Formula & Symmetry & Functional & Result \\
\hline
CsRbZrO3 & C2/c & r2SCAN & hole mass 15° off [10−1] 1.4 mₑ; hole mass 8° off [101] 6.5 mₑ; hole eff. mass (b direction) 32 mₑ \\
YAgHg2F8 & I422 & r2SCAN & effective mass of holes in the a–b plane 9.1 mₑ \\
Sc2IBr3 & C2/m & r2SCAN+rVV10 & hole eff. mass (b direction) 1.9 mₑ; hole mass 3° off [101] 4.1 mₑ \\
Ba3PSb2 & P-62m & r2SCAN+rVV10 & effective mass of holes in the a–b plane 1.2 mₑ; hole eff. mass (c direction) 0.46 mₑ \\
CuS7SiTb3 & P63 & r2SCAN & effective mass of holes in the a–b plane 1.1 mₑ; hole eff. mass (c direction) 4.4 mₑ \\
C14H6N2O4 & P-1 & r2SCAN+rVV10 & hole band mass in a direction inclined at 14° to [100] 1.0 mₑ; hole effective mass at 14 degrees from the direction perpendicular to the ab plane 3.0 mₑ; hole effective mass at 4° from the normal to the ac plane 18 mₑ \\
BaBiIn & P3m1 & r2SCAN+rVV10 & effective mass of holes in the a–b plane 0.21 mₑ; hole eff. mass (c direction) 0.29 mₑ \\
K3TlBr6 & P21/c & r2SCAN+rVV10 & hole effective mass perpendicular to the ab plane 5.4 mₑ; hole eff. mass (b direction) 26 mₑ; hole effective mass along the a axis 30 mₑ \\
B3Cd4O10Yb & Cm & r2SCAN & hole effective mass perpendicular to the ab plane 3.1 mₑ; hole eff. mass (b direction) 7.2 mₑ; hole effective mass along the a axis 13 mₑ \\
ferroelectric perovskite CdO3Ti & Pna21 & r2SCAN & hole eff. mass (b direction) 1.8 mₑ; hole effective mass along the a axis 3.0 mₑ; hole eff. mass (c direction) 4.3 mₑ \\
CsCdRhBr6 & P312 & r2SCAN+rVV10 & effective mass of holes in the a–b plane 7.7 mₑ; hole eff. mass (c direction) 14 mₑ \\
Cu2InAlSe3S & P1 & r2SCAN & hole effective mass at 34° from the normal to the ac plane 0.56 mₑ; hole band mass in a direction inclined at 37° to [100] 1.3 mₑ; m_h* (13° from c) 2.6 mₑ \\
Sr2NbWN5 & Cmc21 & r2SCAN & hole effective mass along the a axis 1.6 mₑ; hole eff. mass (b direction) 2.1 mₑ; hole eff. mass (c direction) 2.6 mₑ \\
Ba3IrLuO9Ru & P63mc & r2SCAN & effective mass of holes in the a–b plane 4.2 mₑ; hole eff. mass (c direction) 23 mₑ \\
C12H12Br2MnN4O2 & C2/c & r2SCAN+rVV10 & hole effective mass along the a axis 4.3 mₑ \\
Sr2Ca(BO3)2 & C2/m & r2SCAN & hole eff. mass (b direction) 1.1 mₑ; hole band mass in a direction inclined at 3° to [100] 1.6 mₑ; hole effective mass at 3 degrees from the direction perpendicular to the ab plane 31 mₑ \\
Ba2HCl3 & Ibam & r2SCAN+rVV10 & hole effective mass along the a axis 2.3 mₑ; hole eff. mass (c direction) 8.8 mₑ; hole eff. mass (b direction) 32 mₑ \\
hanawaltite (Cl2Hg7O3) & - & r2SCAN & hole eff. mass (b direction) 1.0 mₑ; hole eff. mass (c direction) 1.1 mₑ; hole effective mass along the a axis 2.3 mₑ \\
AgBiTe2 & Pnma & r2SCAN+rVV10 & hole effective mass along the a axis 0.52 mₑ; hole eff. mass (b direction) 1.0 mₑ; hole eff. mass (c direction) 1.6 mₑ \\
BaO4SrTc & I4mm & r2SCAN & effective mass of holes in the a–b plane 1.2 mₑ \\
AgBaO8S2 & C2/m & r2SCAN & hole mass 10° off [101] 6.8 mₑ; hole eff. mass (b direction) 8.0 mₑ; hole mass 14° off [10−1] 16 mₑ \\
Cl8Ge2InNa & P-1 & r2SCAN+rVV10 & hole mass 21° off [01−1] 1.1 mₑ; hole effective mass m_h* at 18° from the (100) normal 2.8 mₑ; hole mass 13° off [011] 6.4 mₑ \\
Au2BaGeS2Se2 & C2 & r2SCAN+rVV10 & m_h* (2° from c) 0.29 mₑ; hole effective mass m_h* at 2° from the (100) normal 0.47 mₑ; hole eff. mass (b direction) 1.7 mₑ \\
Ca2Fe3LaO8 & Pmc21 & r2SCAN+U & hole eff. mass (c direction) 0.53 mₑ; hole eff. mass (b direction) 0.79 mₑ \\
Ba2Cl7Er & P21/c & r2SCAN+rVV10 & hole effective mass m_h* at 7° from the (100) normal 8.2 mₑ; hole eff. mass (b direction) 28 mₑ; m_h* (7° from c) 32 mₑ \\
C7H8ClNO6 & P-1 & r2SCAN+rVV10 & hole band mass in a direction inclined at 9° to [100] 3.4 mₑ; hole effective mass at 16 degrees from the direction perpendicular to the ab plane 10 mₑ; hole mass 22° off [110] 30 mₑ \\
Br5IRb2Tc & I4mm & r2SCAN+rVV10 & effective mass of holes in the a–b plane 1.5 mₑ; hole eff. mass (c direction) 0.83 mₑ \\
Ca2Na3S6Ta & C2/m & r2SCAN & hole effective mass along the a axis 0.86 mₑ; hole eff. mass (b direction) 0.94 mₑ; hole effective mass perpendicular to the ab plane 2.3 mₑ \\
TbHoO2Br2 & P4mm & r2SCAN+rVV10 & effective mass of holes in the a–b plane 2.2 mₑ; hole eff. mass (c direction) 1.2 mₑ \\
Cs2Hg2I4Br2·H2O & Pc & r2SCAN+rVV10 & hole mass 22° off [101] 1.1 mₑ; hole mass 12° off [10−1] 4.6 mₑ; hole eff. mass (b direction) 18 mₑ \\
Li3Sc2NpSe6 & C2/m & r2SCAN & hole eff. mass (b direction) 2.1 mₑ; hole effective mass m_h* at 9° from the (100) normal 3.3 mₑ; m_h* (9° from c) 8.7 mₑ \\
SrZnTeO5 & C2/c & r2SCAN & hole eff. mass (b direction) 1.9 mₑ; hole effective mass along [101] 3.0 mₑ; hole mass 4° off [10−1] 4.5 mₑ \\